DFT results

Ti2Ta2NbRu5 (P4/mmm), point defect Ag_Ru (13-fold site), 1 out of 20 | DFT (PBEsol) | density of states N(E) averaged over approximately EF ± 0.4 eV: 0.618 states/eV per atom
Y6In2N (Fm-3m), point defect Tl_In, 1 out of 8 | DFT (PBEsol) (remark: doubtful) | density of states N(E) averaged over approximately EF ± 0.4 eV: 0.708 states/eV per atom
CuSO4 (copper sulphate) (P-42c), point defect N_O, 1 out of 16 | mBEEF (remark: doubtful: the cells may differ in a second way, such as a distortion that only some of them made, so their differences needn't come from the stated change) | density of states N(E) averaged over approximately EF ± 0.4 eV: 0.037 states/eV per atom | electron spin polarization in an energy window around EF: -37.55 %
Ta4Mo2RuCo (R-3m) | SOGGA | density of states N(E) averaged over approximately EF ± 0.4 eV: 0.513 states/eV per atom | electron spin polarization in an energy window around EF: 26.03 % | maximum local spin moment: 1.096 μ_B
Ti8ZnSb2 (P-1) | r²SCAN+SOC | density of states N(E) averaged over approximately EF ± 0.4 eV: 1.037 states/eV per atom
Ta13Mo3 (Amm2), point defect V_Mo^0 (next to 1 Mo and 7 Ta), 32 atoms per supercell | HSE06 hybrid DFT | density of states N(E) averaged over approximately EF ± 0.4 eV: 0.922 states/eV per atom
Ti2VCN2 (I4mm), point defect O_C, 1 out of 5 | DFT-LDA | density of states N(E) averaged over approximately EF ± 0.4 eV: 0.523 states/eV per atom | total spin magnetic moment of the cell: 0.000 μ_B | maximum local spin moment: 0.000 μ_B
Ta2Ge (I4/mcm), point defect V_Ge^0, 24 atoms per supercell | rVV10 | density of states N(E) averaged over approximately EF ± 0.4 eV: 0.662 states/eV per atom
HfTi5C3N3 (P4mm), neutral Hf vacancy, 48-atom cell | v2-sregTM | density of states N(E) averaged over approximately EF ± 0.4 eV: 0.272 states/eV per atom
La2ScPd4Sb3 (C222) | rev-vdW-DF2 | density of states N(E) averaged over approximately EF ± 0.4 eV: 0.514 states/eV per atom
NbNi2Zn3 (P4/mmm), point defect Al_Ni, 1 out of 8 | DFT (PBEsol) | density of states N(E) averaged over approximately EF ± 0.4 eV: 0.557 states/eV per atom
Ca2Ag5Zn2 (P4/mmm) | WC | density of states N(E) averaged over approximately EF ± 0.4 eV: 0.382 states/eV per atom
BaZnGa (P63/mmc), neutral Zn-on-Ga antisite, 24-atom cell | HSE12s | density of states N(E) averaged over approximately EF ± 0.4 eV: 0.713 states/eV per atom
Cu3AsSe4 (Pmn21), point defect V_Cu^0 (site 1 of 2), 32 atoms per supercell | r2SCAN meta-GGA | density of states N(E) averaged over approximately EF ± 0.4 eV: 0.332 states/eV per atom
Ti2RhSi2 (P4/mbm), point defect Si_Rh^0, 30 atoms per supercell | SCAN | density of states N(E) averaged over approximately EF ± 0.4 eV: 0.601 states/eV per atom
WMo2CrN4 (P-6m2), point defect V_W^0, 32 atoms per supercell | optB88-vdW | density of states N(E) averaged over approximately EF ± 0.4 eV: 0.519 states/eV per atom
HfPd8Al2 (Immm), point defect V_Pd^0 (next to 2 Al, 2 Hf and 8 Pd), 33 atoms per supercell | HSE06 hybrid DFT | density of states N(E) averaged over approximately EF ± 0.4 eV: 0.255 states/eV per atom
Nb4Rh4AsP3 (Pm) | r2SCAN meta-GGA | density of states N(E) averaged over approximately EF ± 0.4 eV: 0.586 states/eV per atom | G_VRH: 86.02 GPa | Hill-averaged Young's modulus: 230.1 GPa | formation energy referenced to the Pnma phases of NbRhP and NbRhAs: 1.053 meV per atom | isotropic Poisson ratio (VRH): 0.338 | polycrystalline longitudinal sound velocity: 6.218 km/s
GeSi2C2Sn (P63mc), point defect As_Sn, 1 out of 8 | r²SCAN+SOC | density of states N(E) averaged over approximately EF ± 0.4 eV: 0.151 states/eV per atom
BaCuSn (P-6m2), point defect Ag_Cu, 1 out of 8 | HSE06 hybrid DFT | density of states N(E) averaged over approximately EF ± 0.4 eV: 0.535 states/eV per atom
Hf2ZrSn2Se10 (P-1) | r²SCAN+D3(BJ) | density of states N(E) averaged over approximately EF ± 0.4 eV: 0.198 states/eV per atom
Mn11Si5 (Pm-3m), point defect Si_Mn^0 (next to 3 Mn and 5 Si), 32 atoms per supercell | DFT (PBEsol) (remark: doubtful) | density of states N(E) averaged over approximately EF ± 0.4 eV: 0.871 states/eV per atom | electron spin polarization in an energy window around EF: 45.69 % | total spin magnetic moment of the cell: 6.883 μ_B | maximum local spin moment: 2.151 μ_B
TiNbWAl9 (Cm), point defect V_Al^0 (next to 8 Al, 3 Ti and 1 W), 36 atoms per supercell | HSE03+SOC | density of states N(E) averaged over approximately EF ± 0.4 eV: 0.251 states/eV per atom
Mo3Al8 (C2/m) | r²SCAN+SOC | density of states N(E) averaged over approximately EF ± 0.4 eV: 0.169 states/eV per atom